Task: estimate the DFT-r2SCAN result for the (0001) face of mu-Mo6Fe7.
Answer: surface energy σ 2.86 J/m^2

Q: What does r2SCAN+rVV10 give for the (0001) face of rhombohedral Bi2Sb2S3 [R-3m, no. 166]?
A: The surface energy σ is 0.18 J/m^2.

Task: estimate the r2SCAN+rVV10 result for the (03-1) face of triclinic In5SnSb3Te [P1, no. 1].
Answer: surface energy σ 0.53 J/m^2

Q: What does DFT-r2SCAN give for the (013) surface of TiPt2 [Immm]?
A: The surface energy σ is 1.98 J/m^2.

Q: What does DFT-r2SCAN give for the (010) face of monoclinic PtIn [C2/m, no. 12]?
A: The surface energy σ is 1.09 J/m^2.

Q: What does DFT-r2SCAN give for the (30-31) surface of Sc6Te2Se [P-62m]?
A: The surface energy σ is 1.11 J/m^2.

Q: What does DFT-r2SCAN give for the (10-1) face of monoclinic Sc2CuSi2 [C2/m, no. 12]?
A: The surface energy σ is 1.58 J/m^2.

Q: What does DFT-r2SCAN give for the (11-20) face of rhombohedral ZnAlPSe [R3m, no. 160]?
A: The surface energy σ is 0.72 J/m^2.

Task: estimate the DFT-PBEsol result for the (310) surface of TiV5 [C2/m].
Answer: surface energy σ 2.50 J/m^2

Task: estimate the DFT-r2SCAN result for the (01-15) surface of Ca2Pd3Cu [R-3m].
Answer: surface energy σ 1.18 J/m^2

Q: What does DFT-r2SCAN give for the (10-14) face of rhombohedral Fe4AlSi3 [R3, no. 146]?
A: The surface energy σ is 2.16 J/m^2.

Q: What does r2SCAN+rVV10 give for the (023) surface of Ho4AlSe2 [Cmcm]?
A: The surface energy σ is 1.08 J/m^2.